Simulation summary

Si dangling bond (backed by three C) with P in place of the Si near the interface of SiO2 on the polar faces of 4H-SiC (model 3), 0.7 Å inside 4H-SiC from interface 1, SiO2/4H-SiC on the (0001) Si face | DFT (r2SCAN) (remark: one site in one model; one charge is only metastable; the same calculation in HSE06 missed its lab check) | defect level (+2/+1) above EV of 4H-SiC: -0.44 eV
monoclinic HfO2, Ru_i center, spin state with total moment 1 μB for defect charge +3 and 2 μB for defect charge +2 | HSE06 + one-dimensional multiphonon theory (remark: a lower electronic state was found; the spin is unsure; the host also self-traps holes; the repulsion is overstated; depends on where the coupling is taken; such values missed their lab check badly, and real capture can be far faster) | direct multiphonon hole capture cross-section at 300 K, charge state +2: 9.8e-21 cm² | direct multiphonon hole capture cross-section at 150 K, charge state +2: 2.2e-22 cm² | direct multiphonon hole capture cross-section at 450 K, charge state +2: 6.4e-20 cm² | nonradiative hole capture coefficient at 300 K, direct multiphonon emission, for a centre initially in charge state +2: 6.5e-14 cm³/s | activation energy of the hole capture cross section near 300 K for charge state +2: 0.13 eV
gaseous Zn(SiH3)2⁺, doublet, cation of: bis(silyl)zinc | ωB97X-D3(BJ) | central atom–ligand distance d(Zn–Si): 2.498 Å | angle subtended at Zn by two Si atoms: 180 deg
Ir(MeCp)(cod) adsorbed on Ir(211) precovered with 7.7 O per nm², 1.82 nm² cell, cod: 1,5-cyclooctadiene | r2SCAN+rVV10//rev-vdW-DF2 (remark: the same calculation in rev-vdW-DF2 missed its lab check on clean surfaces; an adsorbed state may be short-lived) | adsorption energy E_ads (negative = bound): -2.76 eV